Calculated properties

We ran PBEsol at r²SCAN's lattice on the N_O–Ca_Al center in α-Al2O3 (R-3c) (defect charge 0, C1 point symmetry) and found that its N–O bond length at the defect is 1.578 Å.
We ran PBEsol at r²SCAN's lattice on the N_O–Al_Zr center in ordered Hf0.5Zr0.5O2 (Pc) (orthorhombic (polar), (001) planes occupied alternately by Hf and Zr, defect charge +1, O site with CN = 3, C1 local symmetry) and found that its N–O bond length at the defect is 1.408 Å and its average distance between the defect Al atom and 2 neighboring O atoms is 1.848 Å.